formula  symmetry  system  method  result
VZn8  I4/mmm  -  WC  net magnetic moment μ 0.14 μB/atom
Sr2Pt4CuAl3  P-4m2  neutral Al-on-Pt antisite (site 2 of 3), 30-atom cell  r²SCAN+SOC  density of states N(E) averaged over approximately EF ± 0.4 eV 0.405 states/eV per atom